formula; space group; method; ΔHf [eV per atom]
Zn2HgBiI3; Pm; r2SCAN; -0.42
Cd1 Ir2 Sn2; P3̄m1; MACE-MPA-0 (machine-learned potential); -0.13
N4 Ru3 W1; Cmm2; PET-OMat-S (machine-learned potential); 0.30
Lu3 S8 Sc1; P1; r2SCAN; -1.90
Cu2 Ge1 Zr1; P6₃/mmc; MACE-MPA-0 (machine-learned potential); -0.30
Be1 Li2 S4 Sn1; I4̄; PBEsol; -0.98
Al1 Ni3 Sr1 Zn1; P2/m; BLYP; -0.39
Cs2PbZn2Se3S; Cm; r2SCAN+rVV10; -1.06
YCoSi; P4/nmm; OFR2; -0.78
In5 Pd2 Sr1; Immm; r2SCAN; -0.56
Cd2 Hg1 O6 Zn3; P3m1; PBEsol; -1.05
Al1 Be2 Cu1 S4; I4̄2m; PET-MAD-S 1.6 (machine-learned potential); -1.10